When the initial uptake of Mo(C6H6)2 with no inhibitor on bare Mo(110) versus amorphous Ta2O5 with 4.7 OH per nm² (precursor at 10 Pa) is calculated with transition-state theory on rev-vdW-DF2//r²SCAN+rVV10 (no better than guessing on published processes) (remark: this method missed its lab check on sticking probabilities; first steps on ideal surfaces, not a film's selectivity; one patch of a glass that a learned potential made; the limits are for a further step that takes 1 s or no time; the slab has a lower form; this approach missed its lab check on selectivity; uptake on Mo(110) may be too high; uptake on Ta2O5 may be too low), the lower limit of log10 of the uptake-rate ratio Mo(110)/Ta$_{2}$O$_{5}$ at 250 °C is 7.4, the lower limit of log10 of the uptake-rate ratio Mo(110)/Ta$_{2}$O$_{5}$ at 350 °C is 7.0, the upper limit of the common logarithm of the uptake rate on Mo(110) divided by that on Ta$_{2}$O$_{5}$, 250 °C is 9.5 and the upper limit of the common logarithm of the uptake rate on Mo(110) divided by that on Ta$_{2}$O$_{5}$, 350 °C is 10.9.